amorphous HfO2 with 6.7 F per nm², reaction aniline → NHPh* + H* (by N-H scission), 1.19 nm² cell
functional: HSE06-D3(BJ)//r²SCAN+rVV10
remark: r2SCAN+rVV10 missed its lab check on barriers; includes a rearrangement of the surface; one patch of a glass that a learned potential made; the slab has a lower form
E_TS − E_IS, with the adsorbed state as initial state (IS): 1.31 eV

amorphous SiO₂ with a surface F coverage of 4.1 nm⁻², etch step (*O)SiF3 + CHF3(g) → *OCHF2 + SiF4(g) (CHF3 breaking the last Si-O back bond; once the site has reacted with 1 HF), surface Si with pre-reaction bonds to F of 1.56, 1.57 and 1.57 Å and to O of 1.61 Å, of which the 1.61 Å one breaks, lateral cell area 1.45 nm²
functional: RPBE//r²SCAN+rVV10
remark: r2SCAN+rVV10 missed its lab check on barriers; one patch of a glass that a learned potential made; one site of one small amorphous model; the surface is metastable, as it has a lower form
E(TS) − E(adsorbed reactants): 2.94 eV
saddle-point energy relative to the separated-reactant asymptote: 3.20 eV
reverse barrier from the adsorbed products: 3.12 eV
largest forward energy span between any two states of the reaction profile, including desorption: 3.20 eV

(2×1)-reconstructed Si(100) surface with each dimer atom capped by a single Cl, etch step (*Si)2(*SiCl)SiCl + HCl(g) → (*Si)2SiCl2 + *SiHCl (HCl breaking the Si-Si dimer bond; biaxially strained by +2%), computational cell spanning 1.23 nm² in the surface plane
functional: HSE06-D3(BJ)//r²SCAN+rVV10 with a ωB97M-V cluster correction
remark: r2SCAN+rVV10 missed its lab check on barriers; a lower path may exist
E(TS) − E(adsorbed reactants): 1.86 eV
saddle-point energy relative to the separated-reactant asymptote: 1.72 eV
back-reaction barrier: 2.15 eV
overall activation energy (maximum energy increase from any state to any subsequent state): 1.86 eV

Cl-passivated Si(001)-(2×1) with one Ge atom immediately below the reaction site, reaction SiH4(g) + Cl* → H* + SiH3Cl(g) (exchange with a surface group; the two bonds swap partners) at a surface Si atom, cell cross-section 2.36 nm² parallel to the surface
functional: HSE06-D3(BJ)//r²SCAN+rVV10
remark: not checked against measurements
surface reaction barrier from the adsorbed reactant, E_act: 1.55 eV
ΔE_TS with reactants at infinite separation as reference: 1.37 eV
reverse barrier from the adsorbed products: 1.35 eV

TiN(100) (clean surface), reaction Ru(tmm)(CO)3 → C7H5O3Ru* + H* (by C-H scission, with the H going to the surface's N; Ru(tmm)(CO)3 = tricarbonyl(trimethylenemethane)ruthenium), cell footprint 1.16 nm²
functional: rev-vdW-DF2//r²SCAN+rVV10
remark: r2SCAN+rVV10 missed its lab check on barriers
E_TS − E_IS, with the adsorbed state as initial state (IS): 1.64 eV
ΔE‡ relative to the separated reactants: 0.60 eV

θ-TaN(0001), with a full layer of NH in the places of the next N, reaction N-H* + HfCl4 → N-HfCl3* + HCl (first ligand exchange), 0.89 nm² cell
functional: rev-vdW-DF2//r²SCAN+rVV10
remark: r2SCAN+rVV10 missed its lab check on barriers; its electronic state is in doubt
surface reaction barrier from the adsorbed reactant, E_act: 0.41 eV
ΔE_TS with reactants at infinite separation as reference: -0.69 eV
reverse barrier from the adsorbed products: 0.53 eV
maximum uphill energy along the full pathway through desorption, from any state to any later one: 0.43 eV

Ru(0001) at zero adsorbate coverage, etch step SF6(g) → 3 F (each on 1 Ru) + SF3 (near the surface, with no covalent bond to it), where the SF3 is held as a cation (SF6 breaking its S-F bond), simulation cell with a 1.01 nm² cross-section parallel to the surface
functional: RPBE//r²SCAN+rVV10
remark: not checked against measurements
forward activation barrier starting from the adsorbed reactant: 0.41 eV
saddle-point energy relative to the separated reactants: 0.63 eV
transition-state energy relative to the final state, E_TS − E_FS: 2.55 eV
overall energy barrier (largest energy rise from any state to any later state): 0.63 eV

amorphous Si₃N₄ with 4.3×10¹⁴ cm⁻² NH₂ and 4.3×10¹⁴ cm⁻² NH, reaction [C4H8O]* + Mo(PhEt)2 → [C4H8O]Mo(PhEt)* + PhEt (Mo(PhEt)2 = bis(ethylbenzene)molybdenum) at a full inhibitor layer of butanal (bound by butanal → C4H8O*; 0.9 per nm²), cell footprint 1.16 nm²
functional: ωB97M-V//r²SCAN+rVV10
remark: not checked against measurements; crowded by its periodic images; from a constrained structure, not a true saddle; its edge-sharing tetrahedra may be unusually reactive; one patch of a glass that a learned potential made; the slab has a lower form
E_TS − E_IS, with the adsorbed state as initial state (IS): 2.43 eV

clean Ge(001)-2×1 with −3.0% in-plane biaxial strain, reaction Si2H6(g) → Si2H5* + H* (dissociative adsorption) at the two atoms of one dimer (bare Ge and bare Ge), cell cross-section 2.41 nm² parallel to the surface
functional: RPBE//r²SCAN+rVV10
remark: r2SCAN+rVV10 missed its lab check on barriers
surface reaction barrier from the adsorbed reactant, E_act: 0.37 eV
ΔE_TS with reactants at infinite separation as reference: 0.84 eV
reverse barrier height E_b,rev: 1.49 eV
overall activation energy, largest rise from any state to a later one: 0.84 eV

bare noncrystalline Al₂O₃, reaction SiMe3(NMe2) → SiMe3* + NMe2* (SiMe3(NMe2) = (dimethylamino)trimethylsilane), cell footprint 1.11 nm²
functional: optB88-vdW//r²SCAN+rVV10
remark: r2SCAN+rVV10 missed its lab check on barriers; one patch of a glass that a learned potential made
E_TS − E_IS, with the adsorbed state as initial state (IS): 0.44 eV
ΔE‡ relative to the separated reactants: -1.52 eV

model native oxide of Mo: a-MoO₃, 4.1 OH nm⁻², reaction MoO2Cl2 → MoO2Cl* + Cl*, cell footprint 1.46 nm²
functional: HSE06-D3(BJ)//r²SCAN+rVV10
remark: r2SCAN+rVV10 missed its lab check on barriers; a lower path may exist; from a constrained structure, not a true saddle; one patch of a glass that a learned potential made
E_TS − E_IS, with the adsorbed state as initial state (IS): 0.49 eV
ΔE‡ relative to the separated reactants: -0.33 eV